DFT results

half-Heusler HfIrSb by HSE06 → calculated energy band gap 1.76 eV
Li5SiN3 (C2221, no. 20) by HSE06 → calculated energy band gap 4.44 eV
K6Zn2O5 (P42/mnm, no. 136) by HSE06 → calculated energy band gap 2.83 eV
ThV2Si2 (I4/mmm) by r2SCAN → calculated energy band gap 0.00 eV